Mg2P2Rh5Si in P4/mbm by r2SCAN meta-GGA -> interband imaginary permittivity ε″ at 3 eV 12, interband imaginary permittivity ε″ at 5 eV 8.7